orthorhombic As2 Mo1 Ti1 in No. 26
functional: Meep, on r2SCAN
WGP extinction ratio at 365 nm: 33.9 dB
optical transmission through the wire-grid polarizer (WGP) at 365 nm: 64 %

β-hafnium molybdate in No. 15
functional: r2SCAN+rVV10, without spin-orbit coupling, over all directions
electron band mass: 2.13 m₀